Calculated properties

C20H19N (space group P-1) by r2SCAN+rVV10 -> electron effective mass 4.60 electron masses
Ba3CrN4 (space group Pnma) by r2SCAN -> electron effective mass 1.60 electron masses
RbPuSiS4 (space group P-1) by r2SCAN+rVV10 -> electron effective mass 9.60 electron masses
C32H26O8 (space group P-1) by r2SCAN+rVV10 -> electron effective mass 3.70 electron masses
K7O2I3 (space group Cmmm) by r2SCAN+rVV10 -> electron effective mass 0.38 electron masses
CsCaPS4 (space group P21/m) by r2SCAN+rVV10 -> electron effective mass 0.82 electron masses
RbLiS (space group P4/nmm) by r2SCAN -> electron effective mass 0.36 electron masses
nepheline (KNa3Al4Si4O16) by r2SCAN -> electron effective mass 0.49 electron masses
Cs3NaCu2Cl6 (space group P-3m1) by r2SCAN+rVV10 -> electron effective mass 0.62 electron masses
SrCuIrO6 (space group C2) by r2SCAN -> electron effective mass 9.00 electron masses
C18H11BrCl2N2O (space group P-1) by r2SCAN+rVV10 -> electron effective mass 3.60 electron masses
K3Eu(BO3)2 (space group Pnnm) by r2SCAN -> electron effective mass 9.00 electron masses